Crystal; Symmetry; Case; Theory; Trap level Et − Ev (+/0) [eV]; Trap depth Ec − Et (+/0) [eV]
BN; F-43m; Mg on B's site, net spin 2 μB at charge +1 and 1 μB at charge 0; DD-r²SCAN; 0.32; 6.35